At the PBEsol on r²SCAN geometries level, the recoil ejection of AlF2 from the surface of AlN (0001) bearing three F atoms for each four Al atoms of the top layer (AlF2 with its shared ligands kicked outward normal to the surface, its Al bonded to 3 surface N atoms and its F atoms making 2 bonds to surface Al, Al 1.69 Å under the uppermost atom, 1.00 nm², 0 K) (remark: not checked against measurements) shows an energy to remove a neutral AlF2 fragment to infinity without any relaxation of 13.32 eV.
At the DD-PBE0 on HSE06 geometries level, C on Si's site next to S on O's site in α-quartz SiO2 (space group P3221) (charge +1, spin 1/2, about C1 symmetry, nucleus: Si with 3 O at 1.61 Å and 1 S at 2.09 Å, 2.09 Å from the atom with the most spin) (remark: the isotropic part lacks core polarization) shows an isotropic ²⁹Si hyperfine parameter A_iso of 28.0 MHz and an axial component b of the ²⁹Si hyperfine tensor (A∥ = a + 2b) of 0.44 MHz.
According to binary-encounter-Bethe (BEB) theory on G0W0 levels//ωB97X-D3(BJ), gaseous MgH(OH) (name: hydrido(hydroxo)magnesium) (remark: not checked against measurements) has a Maxwellian EII rate coefficient at kT_e = 2 eV of 2e-16 m³/s, a Maxwellian EII rate coefficient at kT_e = 3 eV of 1.6e-15 m³/s, a Maxwellian EII rate coefficient at kT_e = 5 eV of 9.8e-15 m³/s and a Maxwellian EII rate coefficient at kT_e = 10 eV of 4.5e-14 m³/s.
According to RPBE on r²SCAN+rVV10 geometries, the TiN/o-Hf0.5Zr0.5O2/TiN stack in short circuit ((001)-oriented Pca2_1 film, N-terminated (111) electrodes) (abrupt-interface monodomain model, ordered alloy 8 cation planes thick, TiN (rock salt) epitaxially strained to the film, P vs. cubic fluorite, added H coverage of 1/2 per outermost cation at the upper interface, P toward the lower interface) (remark: the same calculation in HSE06 missed its lab check; an electrode reconstructed) has an electron barrier Φe at the interface with negative bound polarization charge of 1.82 eV, a φBn at the interface where P points from the film into the electrode of 4.00 eV, a hole Schottky barrier height with polarization pointing away from the interface of 2.39 eV and a φBp at the interface where P points from the film into the electrode of 0.21 eV.
At the optB88-vdW//rev-vdW-DF2 level, HI* → H* + I* on CO-precovered Mo(110) (12.5 CO/nm²) (surface cell area 1.12 nm²) (remark: not checked against measurements) shows a reaction energy for separately adsorbed reactants and products of -0.83 eV.
At the RPBE ΔSCF on r²SCAN+rVV10 geometries level, a C atom (bonded to H and C, and to 3 Ru of the surface) of intact adsorbed dicobalt hexacarbonyl tert-butylacetylene on Ru(0001) (clean surface) (adsorbed at an areal density of 0.63/nm²) (remark: not checked against measurements; partly dissociated, with a bond stretched by over 18%) shows a core-level C 1s binding-energy shift (relative to C bonded to H, C and 2 Co in gaseous CCTBA, after adding the adsorbate-free surface's work function) of -1.15 eV.
According to binary-encounter-Bethe (BEB) theory on Hartree-Fock orbitals with an ωB97M-V threshold, gaseous Te(OH)(OiPr) (name: hydroxo(isopropoxo)tellurium) (remark: this method missed its lab check) has a peak value of the total electron ionisation cross-section Q_ion of 15.5 Å².
At the RPBE on rescaled rev-vdW-DF2 geometries level, a layer of atomic F on the Mo/Si-terminated tetragonal MoSi2(110) surface (9.3 fluorine atoms per square nanometer) (remark: the same calculation in rev-vdW-DF2 missed its lab check on pure metals; metastable, as a structure with a displaced host atom lies lower) shows a mean adsorption energy per F atom, F taken from gaseous HF minus ½ H2, negative if exothermic of -0.54 eV.